Simulation summary

[PBEsol ΔSCF on r²SCAN+rVV10 geometries] low-cristobalite SiO2 (101) facet carrying trimethylsilyloxy groups at 2.4/nm² and OH at 2.4/nm², C atom (in a molecule with no bond to the surface; bonded to 3 H and Hf) of intact adsorbed Hf(MeCp)2Me(OMe), surface concentration Γ = 0.61 nm⁻² (remark: its lab check passed, but had no case like this; one of several forms of this termination): C 1s binding energy (referenced to the vacuum level of the adsorbate-free surface, calibrated to one measured line) = 287.57 eV
[RPBE on rescaled rev-vdW-DF2 geometries] substitutional Mg at a lattice site 2.3 Å below the stepped Ru(10-15) surface (remark: the same calculation in rev-vdW-DF2 missed its lab check on pure metals): substitution energy of Mg for Ru relative to bulk Mg and bulk Ru = 0.34 eV, E_segr from a like site at 3.9 Å depth to this site (negative if exothermic) = -0.10 eV
[harmonic transition-state theory on rev-vdW-DF2] reaction AlCpI* → Al(Cp)* + I* on Al-terminated Ni2Al3(10-11) (remark: this method missed its lab check on barriers): decadic logarithm of the forward rate coefficient in s⁻¹ at 200 °C = 11.1, decadic logarithm of the forward rate coefficient in s⁻¹ at 300 °C = 11.3, decadic logarithm of the forward rate coefficient in s⁻¹ at 400 °C = 11.5, log10 of the reverse rate coefficient in s⁻¹ per surface site at 300 °C, for unit coverages of the reacting species = 8.3
[rev-vdW-DF2 on r²SCAN+rVV10 geometries] amorphous-phase Hf2Si2O5N2, one He atom, at one cell's bottleneck, in a ring of 3 Hf, 2 Si, 2 N and 3 O atoms, centred 1.93 Å from the nearest atom of the undisturbed glass, closest contact He to O 2.08 Å (remark: not checked against measurements; a learned potential made the glass): activation energy for permeation, from the gas phase to the top of the easiest path through the glass = 0.92 eV, energy barrier for diffusion along the easiest path through the glass (highest point minus lowest-energy site) = 0.92 eV